r2SCAN ΔSCF on r2SCAN+rVV10 geometries predicts that a surface O atom (bonded to 2 La, and to C of the adsorbate; 1.6 Å above the adsorbate-free surface's top heavy atom) beside reacted hexafluorobutadiene (split into 3 × F (on La) and C4F3 (on La and O)) on adsorbate-free hexagonal La₂O₃(0001) (surface concentration Γ = 0.83 nm⁻²) (remark: its lab check passed, but had no case like this; the substrate's O line converged slowly; other products may be lower; a little less sure, as it converged slowly) has an O 1s BE shift from the substrate signal of 4.61 eV and a screening component of the substrate-referenced oxygen 1s binding-energy shift of 1.41 eV.

HSE06 on r2SCAN geometries predicts that O substituting for Si at the (111) coherent twin boundary in Si (Fd3̄m) (q = 0) (remark: not checked against measurements) has an E_seg at the site nearest the fault plane, negative for binding of 0.001 eV and an E_seg at the most stable site near the fault, negative for binding of -0.031 eV.

r2SCAN+rVV10 gives the ligand transfer F* + HCOOH → HCOO* + HF, which hands HCOO to a top Zr atom (originally bonded to 6 F) on β-ZrF4(100) (1.54 nm² cell) (remark: the product has a lower form) a d(O–Zr) of the new bond in the product of 1.92 Å.

DFT (PBEsol) gives Nᵢ migration in α-BeO (path: the lowest for long-range travel, charge -3) (remark: not checked against measurements) a lowest principal component of the activation elastic dipole tensor, transition state minus the orientation average of the ground state (positive if the crystal expands) of -1.8 eV, a ΔP2 (ΔP1 ≤ ΔP2 ≤ ΔP3), principal values of the saddle-point elastic dipole minus the orientation-averaged ground-state dipole, positive = expansive of 4.7 eV and a highest principal value of the activation elastic dipole tensor (saddle point minus orientation-averaged ground state, positive for expansion) of 11.5 eV.